{"formula": "single bismuth atom on the (110) face of aluminum", "xc": "r²SCAN+rVV10", "remark": "this method missed its lab check on barriers", "hopping barrier along the easiest diffusion direction [eV]": 0.680, "hopping diffusion barrier along the second easiest direction [eV]": 0.707, "Ea (exchange mechanism, adatom with surface atom) [eV]": 0.727}
{"formula": "single indium atom on the (100) face of tungsten", "xc": "r²SCAN+rVV10", "remark": "this method missed its lab check on barriers; the program warned about an electronic state; the slab's magnetism may be an artefact", "hopping barrier along the easiest diffusion direction [eV]": 0.835}
{"formula": "single Pt adatom on Pt(111) at +3% biaxial strain", "xc": "RPBE", "remark": "not checked against measurements", "hopping barrier along the easiest diffusion direction [eV]": 0.413}
{"formula": "single Co adatom on a coherently strained Pd bilayer on a substrate of Ru(0001)", "xc": "PBEsol", "remark": "not checked against measurements; the added element's arrangement is assumed", "hopping barrier along the easiest diffusion direction [eV]": 0.122}
{"formula": "a single Al adatom on monolayer WS2 under 1.5% of biaxial tension", "xc": "PBEsol", "remark": "the same calculation in r2SCAN+rVV10 missed its lab check on barriers", "hopping barrier along the easiest diffusion direction [eV]": 0.202}
{"formula": "Ni adatom on graphene, biaxial tensile strain ε = 1.5%, single-adatom limit", "xc": "r²SCAN+rVV10", "remark": "this method missed its lab check on barriers", "hopping barrier along the easiest diffusion direction [eV]": 0.297}
{"formula": "one In atom adsorbed on bare NiSi(010) (Pnma, b < a and b < c)", "xc": "RPBE", "remark": "the same calculation in r2SCAN+rVV10 missed its lab check on barriers; probably depends on the cell's size; the thin slab distorts; the surface is metastable, as it has a lower form", "hopping barrier along the easiest diffusion direction [eV]": 0.380, "hopping diffusion barrier along the second easiest direction [eV]": 0.546}
{"formula": "isolated Sn_ad on H:Si(100)-(2×1) (one Si–H bond per dimer atom)", "xc": "r²SCAN+rVV10", "remark": "this method missed its lab check on barriers; the search for paths was incomplete; a lower route may have been missed; assumes that the spin changes freely along the path", "hopping barrier along the easiest diffusion direction [eV]": 1.581}
{"formula": "a single Sn adatom on Ti(0001)", "xc": "r²SCAN+rVV10", "remark": "this method missed its lab check on barriers", "hopping barrier along the easiest diffusion direction [eV]": 0.012}
{"formula": "single W adatom on a coherently strained Pd bilayer on a substrate of Cu(100)", "xc": "PBEsol", "remark": "not checked against measurements; the adatom is metastable, as it's lower once it enters or rearranges the surface; it may sink or react before it hops; the adatom is partly embedded, or the surface buckles under it; the added element's arrangement is assumed", "hopping barrier along the easiest diffusion direction [eV]": 0.879}
{"formula": "lone Ag adatom on 1.5% biaxially compressed Mo(110)", "xc": "PBEsol", "remark": "not checked against measurements", "hopping barrier along the easiest diffusion direction [eV]": 0.185}
{"formula": "a single Cr adatom on monolayer 1T-PtS2", "xc": "PBEsol", "remark": "the same calculation in r2SCAN+rVV10 missed its lab check on barriers; a closer site of lower spin may have been missed", "hopping barrier along the easiest diffusion direction [eV]": 0.263}
{"formula": "a single Au adatom on bare NiAl(110)", "xc": "RPBE", "remark": "the same calculation in r2SCAN+rVV10 missed its lab check on barriers", "hopping barrier along the easiest diffusion direction [eV]": 0.236}
{"formula": "a single Ge adatom on monolayer 1T-ZrS2", "xc": "PBEsol", "remark": "the same calculation in r2SCAN+rVV10 missed its lab check on barriers", "hopping barrier along the easiest diffusion direction [eV]": 0.561}
{"formula": "single bismuth atom on the (100) face of iridium", "xc": "r²SCAN+rVV10", "remark": "this method missed its lab check on barriers", "hopping barrier along the easiest diffusion direction [eV]": 0.979}
{"formula": "isolated Y adatom on the bare TiN(100) surface", "xc": "RPBE", "remark": "the same calculation in r2SCAN+rVV10 missed its lab check on barriers; the program warned about an electronic state", "hopping barrier along the easiest diffusion direction [eV]": 0.108}